{"formula": "hexagonal HgZnAg₈Ca₂", "sg": "P-6m2", "xc": "r²SCAN", "elastic constant C33 [GPa]": 134.2, "elastic constant C44 [GPa]": 24.11, "Hill-averaged Poisson ratio": 0.333, "longitudinal wave speed cL in a polycrystal [km/s]": 3.708, "vt (polycrystal) [km/s]": 1.855, "elastic-constant Debye temperature TD [K]": 225.1}
{"formula": "trigonal CdCaO₂", "sg": "P3₁21", "xc": "HSE06", "elastic constant C33 [GPa]": 130.4, "elastic constant C44 [GPa]": 19.60, "Hill-averaged Poisson ratio": 0.377, "longitudinal wave speed cL in a polycrystal [km/s]": 5.188, "vt (polycrystal) [km/s]": 2.304, "elastic-constant Debye temperature TD [K]": 305.7}
{"formula": "trigonal Zr₃HfS₃Se₅", "sg": "P3m1", "xc": "rVV10", "elastic constant C33 [GPa]": 43.11, "elastic constant C44 [GPa]": 10.45, "Hill-averaged Poisson ratio": 0.241}
{"formula": "trigonal InVTiC", "sg": "P-3m1", "xc": "PBEsol", "elastic constant C33 [GPa]": 270.2, "elastic constant C44 [GPa]": 106.2, "Hill-averaged Poisson ratio": 0.208, "longitudinal wave speed cL in a polycrystal [km/s]": 6.488, "vt (polycrystal) [km/s]": 3.940, "elastic-constant Debye temperature TD [K]": 540.4}
{"formula": "trigonal Pt₂ZrS₂Se₄", "sg": "P3m1", "xc": "rVV10", "elastic constant C33 [GPa]": 36.47, "elastic constant C44 [GPa]": 17.18, "Hill-averaged Poisson ratio": 0.248}
{"formula": "trigonal Sn₂Cu₂ScCa", "sg": "P-3m1", "xc": "PBEsol", "elastic constant C33 [GPa]": 76.34, "elastic constant C44 [GPa]": 34.25, "Hill-averaged Poisson ratio": 0.247, "longitudinal wave speed cL in a polycrystal [km/s]": 4.450, "vt (polycrystal) [km/s]": 2.580, "elastic-constant Debye temperature TD [K]": 311.7}
{"formula": "tetragonal Pt₃CaSi", "sg": "I4mm", "xc": "PBEsol", "elastic constant C33 [GPa]": 272.1, "elastic constant C44 [GPa]": 57.97, "unscreened plasma energy averaged over polarisation directions [eV]": 3.261, "ab-plane unscreened plasma frequency [eV]": 3.188, "ħω_p,c [eV]": 3.401, "direction-averaged ρλ [10⁻¹⁶ Ω m²]": 28.32}
{"formula": "trigonal MoW₅N₆", "sg": "P3m1", "xc": "PBEsol", "elastic constant C33 [GPa]": 688.2, "elastic constant C44 [GPa]": 52.84, "Hill-averaged Poisson ratio": 0.392, "longitudinal wave speed cL in a polycrystal [km/s]": 5.589, "vt (polycrystal) [km/s]": 2.360, "elastic-constant Debye temperature TD [K]": 351.6}
{"formula": "tetragonal Al₄Ru₅Ti", "sg": "P4/mmm", "xc": "PBEsol", "elastic constant C33 [GPa]": 360.3, "elastic constant C44 [GPa]": 111.5, "Hill-averaged Poisson ratio": 0.286, "longitudinal wave speed cL in a polycrystal [km/s]": 6.715, "vt (polycrystal) [km/s]": 3.676, "elastic-constant Debye temperature TD [K]": 514.0}
{"formula": "rhombohedral MgPb₄S₅", "sg": "R-3m", "xc": "PBEsol", "elastic constant C33 [GPa]": 96.38, "elastic constant C44 [GPa]": 46.91, "Hill-averaged Poisson ratio": 0.285, "longitudinal wave speed cL in a polycrystal [km/s]": 3.874, "vt (polycrystal) [km/s]": 2.126, "elastic-constant Debye temperature TD [K]": 244.4}
{"formula": "rhombohedral Al₄Pt₂Co", "sg": "R-3m", "xc": "HSE06", "elastic constant C33 [GPa]": 291.2, "elastic constant C44 [GPa]": 88.91, "Hill-averaged Poisson ratio": 0.273, "longitudinal wave speed cL in a polycrystal [km/s]": 5.726, "vt (polycrystal) [km/s]": 3.200, "elastic-constant Debye temperature TD [K]": 435.0}
{"formula": "tetragonal In₂SiO", "sg": "I-42d", "xc": "PBEsol", "elastic constant C33 [GPa]": 104.3, "elastic constant C44 [GPa]": 30.40, "Hill-averaged Poisson ratio": 0.381}
{"formula": "hexagonal SnAlHf₄C₂", "sg": "P-6m2", "xc": "PBEsol", "elastic constant C33 [GPa]": 266.0, "elastic constant C44 [GPa]": 109.0, "Hill-averaged Poisson ratio": 0.214, "longitudinal wave speed cL in a polycrystal [km/s]": 5.090, "vt (polycrystal) [km/s]": 3.071, "elastic-constant Debye temperature TD [K]": 396.3}
{"formula": "tetragonal CuMoTi", "sg": "P4/nmm", "xc": "PBEsol", "elastic constant C33 [GPa]": 310.3, "elastic constant C44 [GPa]": 79.99, "Hill-averaged Poisson ratio": 0.300, "longitudinal wave speed cL in a polycrystal [km/s]": 6.128, "vt (polycrystal) [km/s]": 3.278, "elastic-constant Debye temperature TD [K]": 450.3}
{"formula": "trigonal Ir₂BaO₆", "sg": "P-31m", "xc": "PBEsol", "elastic constant C33 [GPa]": 88.82, "elastic constant C44 [GPa]": 29.76, "Hill-averaged Poisson ratio": 0.350, "longitudinal wave speed cL in a polycrystal [km/s]": 4.224, "vt (polycrystal) [km/s]": 2.030, "elastic-constant Debye temperature TD [K]": 276.7}
{"formula": "delafossite silver aluminium oxide", "sg": "R-3m", "xc": "r²SCAN", "elastic constant C33 [GPa]": 510.4, "elastic constant C44 [GPa]": 16.79, "Hill-averaged Poisson ratio": 0.339}